Computed values

compound & symmetry & theory & mixing enthalpy with respect to I-4m2 CoPtNi$_2$ and I-4m2 FePtNi$_2$ [meV per atom] & VRH Poisson's ratio & longitudinal wave speed c$_L$ in a polycrystal [km s⁻¹] & transverse acoustic velocity v$_T$ in polycrystalline form [km s⁻¹] & θ$_D$ from elastic constants [K] \\
\hline
FeCoPt$_2$Ni$_4$ & C222, No. 21 & GGA-PBEsol & 1.485 & 0.312 & 5.351 & 2.799 & 409.4 \\